Simulation summary

crystal & space group & functional & static relative permittivity \\
\hline
β-BaCu2S2 & - & DFT (r2SCAN) & 22.7 \\
CsGaUO2(PO4)2 & P-1 & DFT (r2SCAN) & 6.4 \\
Cu3MoO3F3 & R3, No. 146 & DFT (r2SCAN) & 17.2 \\
Ca(NH3)(H5BN)2 & P21/c, No. 14 & r²SCAN and r²SCAN+rVV10 & 5.6 \\